DFT results

[DFT (r2SCAN)] thorium cobalt silicide (Th2CoSi2) (C2/m): Co-site Vzz = 4.55 ×10²¹ V/m², Co-site field-gradient asymmetry parameter = 0.33, abs(CQ) for Co = 46.2 MHz, highest NQR transition frequency for Co = 9.79 MHz
[DFT (r2SCAN)] intermetallic Sr2Ag3In (Cm): In-site Vzz = 7.13 ×10²¹ V/m², In-site field-gradient asymmetry parameter = 0.20, abs(CQ) for In = 133 MHz, highest NQR transition frequency for In = 22.1 MHz
[DFT (r2SCAN)] LaCoGaN (P4/nmm): La-site Vzz = 1.23 ×10²¹ V/m², La-site field-gradient asymmetry parameter = 0.00, abs(CQ) for La = 6.15 MHz, highest NQR transition frequency for La = 1.32 MHz, Co-site Vzz = 1.76 ×10²¹ V/m², Co-site field-gradient asymmetry parameter = 0.00
[r2SCAN+U] spinel HgCr2O4: Hg-site Vzz = 0.00 ×10²¹ V/m², Cr-site Vzz = -2.74 ×10²¹ V/m², Cr-site field-gradient asymmetry parameter = 0.00, abs(CQ) for Cr = 9.95 MHz, highest NQR transition frequency for Cr = 4.98 MHz, O-site Vzz = 2.30 ×10²¹ V/m²
[r2SCAN+rVV10] thallium silver bismuth bromide (TlAgBiBr5) (C2/c): Tl-site Vzz = 9.97 ×10²¹ V/m², Tl-site field-gradient asymmetry parameter = 0.92, Ag-site Vzz = -5.02 ×10²¹ V/m², Ag-site field-gradient asymmetry parameter = 0.42, Bi-site Vzz = 14.3 ×10²¹ V/m², Bi-site field-gradient asymmetry parameter = 0.93
[DFT (r2SCAN)] aluminum silicide (Al3Si) (Pm-3m): Al-site Vzz = -0.77 ×10²¹ V/m², Al-site field-gradient asymmetry parameter = 0.00, abs(CQ) for Al = 2.74 MHz, highest NQR transition frequency for Al = 0.821 MHz, Si-site Vzz = 0.00 ×10²¹ V/m²
[r2SCAN+rVV10] cesium scandium uranium sulfide (Cs2Sc2US6) (C2/m): Cs-site Vzz = -15.1 ×10²¹ V/m², Cs-site field-gradient asymmetry parameter = 0.01, abs(CQ) for Cs = 1.25 MHz, highest NQR transition frequency for Cs = 0.269 MHz, Sc-site Vzz = 0.58 ×10²¹ V/m², Sc-site field-gradient asymmetry parameter = 0.05
[DFT (r2SCAN)] stillwellite-type LaSiBO5 (P3121): B-site Vzz = 0.52 ×10²¹ V/m², B-site field-gradient asymmetry parameter = 0.68, abs(CQ) for B = 0.510 MHz, highest NQR transition frequency for B = 0.274 MHz
[r2SCAN+rVV10] plutonium nickel antimonide (Pu2NiSb4) (P-4m2): Ni-site Vzz = -1.05 ×10²¹ V/m², Ni-site field-gradient asymmetry parameter = 0.93, abs(CQ) for Ni = 4.09 MHz, highest NQR transition frequency for Ni = 2.32 MHz
[DFT (r2SCAN)] intermetallic IrGa2Al6 (P-62m): Ga-site Vzz = 7.21 ×10²¹ V/m², Ga-site field-gradient asymmetry parameter = 0.01, abs(CQ) for Ga = 29.8 MHz, highest NQR transition frequency for Ga = 14.9 MHz
[r2SCAN+rVV10] NaAgPtBr6 (P-31c): Br-site Vzz = 57.0 ×10²¹ V/m², Br-site field-gradient asymmetry parameter = 0.32, abs(CQ) for Br = 425 MHz, highest NQR transition frequency for Br = 216 MHz
[r2SCAN+rVV10] rubidium scandium titanium selenide (Rb3Sc2TiSe6) (C2/m): Sc-site Vzz = 0.32 ×10²¹ V/m², Sc-site field-gradient asymmetry parameter = 0.22, abs(CQ) for Sc = 1.71 MHz, highest NQR transition frequency for Sc = 0.365 MHz, Ti-site Vzz = 7.03 ×10²¹ V/m², Ti-site field-gradient asymmetry parameter = 0.43